Calculated properties

crystal  symmetry  case  theory  remark  result
Ag6AlSb  Pmm2  -  PET-OMAD-S (machine-learned potential)  -  polycrystalline shear modulus in the Voigt-Reuss-Hill approximation 30.38 GPa; Hill-averaged Young's modulus 82.52 GPa
Au3Ag2Sn  C2/m  -2.4% (001) biaxial strain  PBEsol  -  atomic volume 17.4 A^3/atom
CrCo3  R-3m  -  PET-OMat-S (machine-learned potential)  -  atomic volume 10.8 A^3/atom
Mo4S6TeSe  -  atomically thin sheet, +1.5% in-plane biaxial strain  PBE  -  calculated band gap 1.38 eV
HfTiNb2O8  C222  -  r2SCAN  -  net magnetic moment μ 0.10 μB/atom
Pb2SnTiO6  Fm-3m  -1.5% (001) biaxial strain  PET-MAD-S 1.6 (machine-learned potential)  -  energy relative to the unstrained structure 6.236 meV atom⁻¹; mean in-plane stress (negative in compression) -5.303 GPa
Li2NiO2F  C2/m  -  r2SCAN  -  largest local magnetic moment (spin contribution) 0.860 μ_B
LaY3O6  Pm  -  PBE  -  polycrystalline shear modulus in the Voigt-Reuss-Hill approximation 37.56 GPa; Hill-averaged Young's modulus 102.5 GPa
Co3NiCu  R3m  -  EAM (force field)  without LO-TO splitting  highest optical phonon frequency at Γ 302 cm^-1
SnP2S6  -  atomically thin sheet, +1% in-plane biaxial strain  PBE  -  IP 6.40 eV
LuAlO3  P6_3/mmc  -  PBE+D3(BJ)  -  calculated band gap 3.56 eV
Cu2Al2S3Se  C2  -  PET-OMat-S (machine-learned potential)  -  atomic volume 19.5 A^3/atom